DFT results

1. O vacancy near the amorphous SiO2/amorphous InGaZnO4 interface, interface 1, depth 3.3 Å into a-InGaZnO4, CN(Ga) = 1, CN(In) = 1, CN(Zn) = 2: HISS (remark: one site in one model; a metastable level in HSE06; the glass itself may hold the carrier; includes a wider rearrangement of the stack; the same calculation in HSE06 missed its lab check) Fermi level above the amorphous InGaZnO4 VBM at which charge states +1 and 0 have equal formation energy 3.16 eV